Computed values

r2SCAN+rVV10 predicts that a 2D form of 1T-SnSe2 [#164] (2 ML) has an ionisation energy of 6.3 eV.
DFT-PBEsol predicts that the (11-20) surface of CdZnS2 [P3m1] (7.9 Å film) has an ionisation energy of 6.1 eV.
DFT-PBE gives the (11-20) face of trigonal K2PtSi2 [#164] (5.7 Å thick film) an ionisation energy of 3.0 eV.
HSE06@PBE predicts that a 2D form of rhombohedral InGaSeTe [#160] (2 ML) (remark: doubtful) has an ionisation energy of 5.6 eV.